First-principles data

HSE06+D3(BJ) gives ZnAl2GeO6 (P-3m1) a calculated smallest direct gap of 0.527 eV.
MACE-MPA-0 (machine-learned potential) gives MoMn2Al (Fm-3m) (under biaxial strain of -1.5% in the (001) plane) (remark: without LO-TO splitting) a top optical phonon of 358 cm⁻¹.
MACE-MPA-0 (machine-learned potential) predicts that ordered Ba0.5Sr0.5Mg2 (F-43m) has a bulk modulus of 22 GPa.
rev-vdW-DF2 gives Ca2CuB (R3m) (remark: doubtful) a mean Fermi velocity of 3.107 10⁵ m/s.
WC predicts that BaSr2O3 (Immm) has a mean electron mass of 0.57 electron masses.
r²SCAN gives CaB2SiS6 (P1) a density of 2.554 g/cm³, a mean distance to the nearest neighbour of 2.049 Å, a lattice constant a of 5.669 Å, a lattice constant b of 5.742 Å, a lattice constant c of 5.955 Å and a mean distance from the Ca site to its 21 nearest neighbours of 3.577 Å.
r²SCAN gives ordered In0.5Al0.5BP2 (Pmm2) a lowest optical phonon at the zone centre (negative if imaginary) of 92.74 cm⁻¹.
PBEsol gives Mg2Sc2Rh3 (R-3m) a bulk modulus of 101 GPa.